Crystal & Space group & Functional & Remark & Hole mass (harmonic mean over directions) [m_e] \\
\hline
BiO$_{6}$ScSr$_{2}$ & No. 148 & SCAN+rVV10 & doubtful & 3.025 \\
Ba$_{2}$BrCClN$_{2}$ & No. 1 & GGA-PBEsol & doubtful: it relaxed to a cell whose proportions differ from the given one's by over 8% & 5.909 \\